crystal  symmetry  case  theory  remark  substitution energy [eV]
Sc4RuAg  P4/mmm  Pt substituting for Ru, 1 in 4  OFR2  doubtful: it includes the strain energy of another functional's geometry  -1.0
monoclinic Rb2BaO2  #12  lanthanum substitutional on barium (LaBa), 1/7 substitution  vdW-DF  doubtful: it includes the strain energy of another functional's geometry  -2.0